r²SCAN-D4/SMD//B3LYP-D4 predicts that HF-mediated Si–Ge bond scission in the SiGe model cluster Si(OH)3-Ge(SiH3)3 in water (3 further explicit waters, etchant at 1 mol/L, associative path) (remark: this method missed its lab check) has a Gibbs free energy change from the separated reactants to the product complex at 25 °C of -85.6 kJ/mol.

LC-ωPBE-D3(BJ)/SMD//B3LYP-D4 gives Ge(OH)3–OGe(OH)3 + H2O (aqueous Ge–O cleavage, GeO2 cluster model) (6 further explicit waters, in pure water, associative path) (remark: this method missed its lab check) a Gibbs free energy change from the separated reactants to the product complex at 25 °C of 11.4 kJ/mol.

LC-ωPBE-D3(BJ)/SMD//B3LYP-D4 gives the aqueous cleavage of the Ge-Ge bond of GeH(OH)2-GeH3 (a cluster model of germanium) by OH⁻ with N(CH3)4⁺ (3 further explicit waters, etchant at 1 mol/L, its parts already together, associative path) (remark: this method missed its lab check) a Gibbs free energy change from the separated reactants to the product complex at 25 °C of -2.1 kJ/mol.

ωB97M-V/SMD//B3LYP-D4 gives Ta–O bond cleavage in TaO(OH)2-OTaO(OH)2 (a cluster model of Ta2O5) by HF together with H3O⁺ in aqueous solution (3 further explicit waters, etchant at 1 mol/L, its parts already together, a path on which the metal first binds the new group) (remark: this method missed its lab check; includes the metal's uptake of water; the metal may hold too few waters; forms with a further bridge, which can be much lower, were left out) a Gibbs free energy change from the separated reactants to the product complex at 25 °C of -128.5 kJ/mol.

LC-ωPBE-D3(BJ)/SMD//B3LYP-D4 gives the aqueous cleavage of the Sc-O bond of ScF2(H2O)-OSc(OH)2(H2O) (a cluster model of Sc2O3) by H2O2 (keeping its O-O bond) (3 further explicit waters, etchant at 1 mol/L, a path on which the metal first binds the new group) (remark: this method missed its lab check; includes the metal's uptake of water; the metal may hold too few waters; forms with a further bridge, which can be much lower, were left out) a Gibbs free energy change from the separated reactants to the product complex at 25 °C of -57.4 kJ/mol.

r²SCAN-D4/SMD//B3LYP-D4 gives In-N bond breaking by HF2⁻(aq) in InN modeled as an In(OH)2(H2O)-NHIn(OH)2(H2O) cluster (3 further explicit waters, etchant at 1 mol/L, a path on which the metal first binds the new group) (remark: this method missed its lab check; includes the metal's uptake of water; the metal may hold too few waters; forms with a further bridge, which can be much lower, were left out) a Gibbs free energy change from the separated reactants to the product complex at 25 °C of -89.3 kJ/mol.

ωB97M-V/SMD//B3LYP-D4 predicts that the aqueous cleavage of the Ge-Si bond of Ge(SiH3)(OH)2-SiH3 (a cluster model of SiGe) by OH⁻ (6 further explicit waters, etchant at 1 mol/L, associative path) (remark: this method missed its lab check) has a Gibbs free energy change from the separated reactants to the product complex at 25 °C of -30.7 kJ/mol.

ωB97M-V/C-PCM//B3LYP-D4 gives the cleavage of the Si–Ge bond by aqueous F⁻ in the SiH2(GeH3)-GeH3 cluster model of SiGe (6 further explicit waters, etchant at 1 mol/L, associative path) (remark: this method missed its lab check) a Gibbs free energy change from the separated reactants to the product complex at 25 °C of -19.4 kJ/mol.

r²SCAN-D4/SMD//B3LYP-D4 gives the aqueous cleavage of the Ga-O bond of Ga(OH)2(H2O)-OZn(OH)(H2O)2 (a cluster model of an oxide of In, Ga, Zn or Sn, such as IGZO or ITO) by HF with H3O⁺ (3 further explicit waters, etchant at 1 mol/L, its parts already together, a path on which the metal first binds the new group) (remark: this method missed its lab check; a structure keeps a stray imaginary mode; includes the metal's uptake of water; the metal may hold too few waters; forms with a further bridge, which can be much lower, were left out) a Gibbs free energy change from the separated reactants to the product complex at 25 °C of -90.7 kJ/mol.

ωB97M-V/C-PCM//B3LYP-D4 gives the cleavage of the Si–Si bond in the Si cluster model Si(SiH3)(OH)2-SiH3 by aqueous F⁻ (2 further explicit waters, etchant at 1 mol/L, associative path) (remark: this method missed its lab check) a Gibbs free energy change from the separated reactants to the product complex at 25 °C of -93.7 kJ/mol.

ωB97M-V/C-PCM//B3LYP-D4 gives the aqueous cleavage of the Si-H bond of SiH2(NH2)-H (a cluster model of hydrogen-rich nitride or polysilazane) by HF (3 further explicit waters, etchant at 1 mol/L, associative path) (remark: this method missed its lab check) a Gibbs free energy change from the separated reactants to the product complex at 25 °C of -128.4 kJ/mol.

ωB97M-V/C-PCM//B3LYP-D4 predicts that the aqueous cleavage of the Si-Si bond of SiH(SiH3)(OH)-SiH3 (a cluster model of silicon) by OH⁻ with N(CH3)4⁺ (3 further explicit waters, etchant at 1 mol/L, its parts already together, associative path) (remark: this method missed its lab check) has a Gibbs free energy change from the separated reactants to the product complex at 25 °C of -112.0 kJ/mol.

PBE0-D3(BJ)/SMD//B3LYP-D4 predicts that Ge–Ge bond oxidation in GeH2(OH)-GeH3 (a germanium cluster model) by H2SO5 in aqueous solution (3 further explicit waters, etchant at 1 mol/L, its parts already together, multistep oxidation) (remark: this method missed its lab check) has a Gibbs free energy change from the separated reactants to the product complex at 25 °C of -371.8 kJ/mol.

PBE0-D3(BJ)/SMD//B3LYP-D4 predicts that Hf–N bond scission in HfF3-NH2 (oxidized Hf nitride surface cluster) by aqueous H2O2 with retention of the O–O bond (3 further explicit waters, etchant at 1 mol/L, a path on which the metal first binds the new group) (remark: this method missed its lab check; includes the metal's uptake of water; the metal may hold too few waters) has a Gibbs free energy change from the separated reactants to the product complex at 25 °C of -151.1 kJ/mol.

ωB97M-V/SMD//B3LYP-D4 predicts that the Ge-Ge bond-breaking attack of OH⁻(aq) on the GeH2(GeH3)-GeH3 cluster model of germanium (no further explicit waters, etchant at 1 mol/L, associative path) (remark: this method missed its lab check; with so few waters the separated reactants lie too high, so the etchant seems too reactive) has a Gibbs free energy change from the separated reactants to the product complex at 25 °C of 29.2 kJ/mol.

PBE0-D3(BJ)/SMD//B3LYP-D4 predicts that the aqueous cleavage of the Ge-O bond of GeH2(GeH3)-OH (a cluster model of germanium) by F⁻ (3 further explicit waters, etchant at 1 mol/L, associative path) (remark: this method missed its lab check) has a Gibbs free energy change from the separated reactants to the product complex at 25 °C of 82.8 kJ/mol.